DFT results

Compound & Symmetry & System & Method & Remark & Result \\
\hline
AuAg5 & P4/mmm & (110) surface, 4.1 Å film & TM & - & density of states within about 0.2 eV of the Fermi level 0.279 states/eV per atom \\
Pd8ZnIn2 & - & (110) film, about 12 Å thick (on the ordered crystal's own axes), with Cd for the outermost In & HSE06 & - & density of states within about 0.2 eV of the Fermi level 0.259 states/eV per atom \\
CrIr2Zn & P4/mmm, tetragonal & (110) surface plane, 5.8 Å film & MS-B86bl & - & density of states within about 0.2 eV of the Fermi level 0.920 states/eV per atom; spin polarisation near the Fermi level 43.79 %; largest spin moment on one atom 2.452 μB \\
ZrSb & Cmcm, orthorhombic & (010) surface plane, 15.6 Å film & HISS & - & density of states within about 0.2 eV of the Fermi level 0.504 states/eV per atom \\
ordered PtGe0.5Sn0.5 & Pmmn, orthorhombic & (100) surface plane, 4.0 Å film & HSE06 & - & density of states within about 0.2 eV of the Fermi level 0.435 states/eV per atom \\
Ca2Ir2In & P4/mbm, tetragonal & (100) surface plane, 13.7 Å film & r2SCAN & - & density of states within about 0.2 eV of the Fermi level 0.443 states/eV per atom \\
TiVMo2N4 & P3m1, trigonal & (11-20) surface plane, 4.2 Å film & PBEsol & - & density of states within about 0.2 eV of the Fermi level 0.539 states/eV per atom \\
La6CN2 & P-1, triclinic & (001) surface plane, 8.3 Å film & r2SCAN & doubtful & density of states within about 0.2 eV of the Fermi level 1.088 states/eV per atom \\
MgWRh2 & P4/mmm, tetragonal & - & HSE06 & - & density of states within about 0.2 eV of the Fermi level 0.514 states/eV per atom; mean Fermi velocity 6.491 10⁵ m/s \\
TaMn & Pm-3m, cubic & (110) surface plane, 8.6 Å film & r2SCAN+rVV10 & - & density of states within about 0.2 eV of the Fermi level 0.548 states/eV per atom; spin polarisation near the Fermi level -37.69 %; largest spin moment on one atom 2.821 μB \\
TiRh2 & Pnma, orthorhombic & (001) surface plane, 15.6 Å film & HSE12s & - & density of states within about 0.2 eV of the Fermi level 0.483 states/eV per atom \\
PdAuNiSn2 & P3m1, trigonal & - & LDA & - & density of states within about 0.2 eV of the Fermi level 0.417 states/eV per atom \\
ThPtIn & P-62m, hexagonal & (10-10) surface plane, 6.5 Å film & r2SCAN+SOC & - & density of states within about 0.2 eV of the Fermi level 1.101 states/eV per atom \\
VNiGe & P21/m & (010) surface, 8.1 Å film & LDA & - & density of states within about 0.2 eV of the Fermi level 0.898 states/eV per atom \\
NiAg2Cu4 & R3m, rhombohedral & (11-20) surface plane, 6.6 Å film & HSE06 & - & density of states within about 0.2 eV of the Fermi level 0.247 states/eV per atom; spin polarisation near the Fermi level 7.86 %; largest spin moment on one atom 0.974 μB \\
ZrNbGa & P4/nmm, tetragonal & (100) surface plane, 3.8 Å film & HSE06 & - & density of states within about 0.2 eV of the Fermi level 0.982 states/eV per atom \\